Calculated properties

compound  space group  system  theory  result
(110) Heusler TiCo<sub>2</sub>Si surface  -  8.0 Å thin film  PBEsol+DMFT  largest lasting moment of a d shell in the paramagnet 0.311 μB; largest instantaneous moment of a d shell 1.593 μB; mass enhancement of the quasiparticles 1.489
(100) BaIrRhB<sub>2</sub> surface  I-4m2  7.8 Å thin film  MS-B86bl  density of states within about 0.2 eV of the Fermi level 0.315 states/eV per atom
La3ZnN  R-3c  (11-20) surface, 7.0 Å film  DFT (r2SCAN)  work function 2.25 eV
HfTiN2Se  C2/m  -  DFT (r2SCAN)  mean distance from Ti to its 4 nearest neighbours 2.007 Å; mean distance from Hf to its 4 nearest neighbours 2.145 Å